Calculated properties

When the (Si_C + Ti_Si) complex in 4H-carborundum [P6_3mc, hexagonal] (4H polytype, charge -1, Cs but nearly C3v symmetry, atom: the defect's Si, with 3 Si and 1 Ti as neighbours) is calculated with DFT-r2SCAN, the on-site force constant along the stiffest axis (all other atoms fixed) is 23.3 eV/Å², the second-largest eigenvalue of the single-atom Hessian (all other atoms frozen) is 23.0 eV/Å² and the minimum principal value of the onsite force-constant tensor Φii (all other atoms clamped) is 23.0 eV/Å².
When the (F_O + Ge_Si) complex in alpha-quartz silicon(IV) oxide (charge 0, C1 symmetry, atom: the defect's F, with 1 Si as neighbours) is calculated with DFT-r2SCAN, the on-site force constant along the stiffest axis (all other atoms fixed) is 37.5 eV/Å², the second-largest eigenvalue of the single-atom Hessian (all other atoms frozen) is 4.00 eV/Å² and the minimum principal value of the onsite force-constant tensor Φii (all other atoms clamped) is 3.44 eV/Å².
We ran DFT-r2SCAN on Si on Hf's site next to interstitial H in monoclinic HfO2 [P21/c] (charge -1, C1 symmetry, atom: the defect's H, with 1 Si as neighbours) and found that its on-site force constant along the stiffest axis (all other atoms fixed) is 26.9 eV/Å², its second-largest eigenvalue of the single-atom Hessian (all other atoms frozen) is 3.20 eV/Å², its minimum principal value of the onsite force-constant tensor Φii (all other atoms clamped) is 2.93 eV/Å² and its harmonic zero-point energy difference (H minus D) is 81 meV.
We ran DFT-r2SCAN on the (In_Si + H_i) complex in diamond cubic elemental silicon [Fd-3m, cubic] (charge 0, C1 but nearly Cs symmetry, atom: the defect's H, with 1 Si and 1 In as neighbours) and found that its on-site force constant along the stiffest axis (all other atoms fixed) is 18.7 eV/Å², its second-largest eigenvalue of the single-atom Hessian (all other atoms frozen) is 1.45 eV/Å², its minimum principal value of the onsite force-constant tensor Φii (all other atoms clamped) is 0.36 eV/Å² and its harmonic zero-point energy difference (H minus D) is 56 meV.
We ran DFT-r2SCAN on a C_O center in alpha-aluminum(III) oxide (charge -2, C1 symmetry, atom: the defect's C, with 5 Al as neighbours) and found that its on-site force constant along the stiffest axis (all other atoms fixed) is 39.3 eV/Å², its second-largest eigenvalue of the single-atom Hessian (all other atoms frozen) is 30.7 eV/Å² and its minimum principal value of the onsite force-constant tensor Φii (all other atoms clamped) is 23.2 eV/Å².
We ran DFT-r2SCAN on the (C_N + C_Si) complex in beta-trisilicon tetranitride [P6_3/m, hexagonal] (charge -3, C1 symmetry, atom: one of the defect's two C, with 1 C and 2 Si as neighbours) (remark: further local modes may be missing) and found that its on-site force constant along the stiffest axis (all other atoms fixed) is 59.4 eV/Å², its second-largest eigenvalue of the single-atom Hessian (all other atoms frozen) is 30.6 eV/Å² and its minimum principal value of the onsite force-constant tensor Φii (all other atoms clamped) is 10.1 eV/Å².